Computed values

8-formula-unit perovskite SrHfO3 cell containing 1 In in place of Hf and 1 H on interstitial sites, lowest-energy config. found, stress = 0, SG P1, pseudocubic a ≤ b ≤ c | PBEsol on r2SCAN+rVV10 geometries (remark: not checked against measurements) | a-axis Born effective charge averaged over the In atoms 3.62 e | average Born dynamical charge of In along b 3.68 e | avg. In Born effective charge (BEC, cc component) 3.36 e | a-axis Born effective charge averaged over the O atoms -2.66 e | average Born dynamical charge of O along b -2.65 e | avg. O Born effective charge (BEC, cc component) -2.62 e
β-Ga2O3 (C2/m), Be on Ga's site next to Li on Ga's site, charge 0, spin 1/2, on the Ga site with 4 O at a mean 1.84 Å and the Ga site with 4 O at a mean 1.84 Å, about C1 symmetry, nucleus: O with 1 Be at 1.65 Å and 2 Ga at 1.86 to 2.06 Å, 2.32 Å from the atom with the most spin | DD-PBE0 on HSE06 geometries | ¹⁷O A_iso -68.4 MHz | ¹⁷O dipolar hyperfine coupling T (A∥ = a_iso + 2T) -52.6 MHz | C_Q(¹⁷O) 1.49 MHz | ∫(ρ↑ − ρ↓) dV over the atom's Voronoi cell 0.310 electrons
dimerized Si(100) (2×1) with a monolayer of F, one on each dimer atom, N atom (in C2H6N; bonded to 2 C, and to Si of the surface) of reacted ZrCp(NMe2)3 (split into C9H17FN2Zr (with F from the slab, on F) and C2H6N (on Si)), surface coverage 0.85 nm⁻² | r2SCAN on r2SCAN+rVV10 geometries (remark: other products may be lower) | ground-state q_Bader(N) -1.57 e | final-state Bader charge of N, including the core-hole charge -1.35 e | number of electrons gained by the adsorbate on core-hole formation from Bader analysis, which overestimates the charge transfer 0.23
non-crystalline Ga-Zn oxide of metal composition Ga:Zn = 1:5, Zn atom (neighbours O at 1.89, 1.97 and 2.12 Å; H at 1.62 Å; nearest metal Zn at 2.77 Å; 1.62 Å from the defect) at interstitial H (charge -1; as H on metal; nearest metals Zn at 1.6 Å, Zn at 1.8 Å, Zn at 3.0 Å, Zn at 3.0 Å and Zn at 3.2 Å) | LAK ΔSCF on r2SCAN geometries (remark: not checked against measurements; a learned potential made the glass; usually not the lowest form at this charge; without the cell's charged background, about 0.2 eV higher per unit of positive charge) | ΔBE(Zn 2p) relative to the Zn mean in the defect-free film -0.01 eV
zincite (zinc(II) oxide), Cu_Zn–In_Zn center, charge +1, spin 1/2, about C1 symmetry, nucleus: In with 4 O at 2.03 to 2.06 Å, part of the defect, 3.39 Å from the atom with the most spin | DD-PBE0 on HSE06 geometries (remark: rough, as it's sensitive to the k-mesh; the isotropic part lacks core polarization) | ¹¹⁵In isotropic hyperfine constant -1.60 MHz | ¹¹⁵In dipolar hyperfine coupling T (A∥ = A_iso + 2T) 0.40 MHz
monoclinic (P21/c) HfO2 with Mg on 3.12% of the cation sites and W on 3.12% of the cation sites, stress-free, one quasi-random Hf30MgWO64 cell | DFT (LDA) (remark: not checked against measurements) | energy referenced to the polar Pca21 structure -47.9 meV per formula unit
AlH(CH3)2I(ads) → AlH(CH3)2(ads) + I(ads) on Al/Cu-terminated θ-CuAl2(101) | harmonic transition-state theory on r2SCAN+rVV10//rev-vdW-DF2 (remark: the same calculation in rev-vdW-DF2 missed its lab check on barriers; a bond is so stretched that an adsorbate may be little more than its pieces; the barrier may be far too high, as the path may not begin at the reactant's lowest pose) | log10 k_fwd (s⁻¹) at 200 °C 6.6 | log10 k_fwd (s⁻¹) at 300 °C 7.7 | log10 k_fwd (s⁻¹) at 400 °C 8.4
O-site F dopant in amorphous InGaZnO (In/Ga/Zn = 3/1/2), on the site of a host O formerly bound to In (2.08 Å), In (2.16 Å), In (2.20 Å) and In (2.28 Å) | HSE06 (relaxed in HSE06) (remark: a learned potential made the glass; not checked against measurements; one site in one model) | Fermi level, counted upwards from the conduction band minimum, at which the ion takes two electrons and parts into a neutral O vacancy and a distant ion (charge +1) 0.43 eV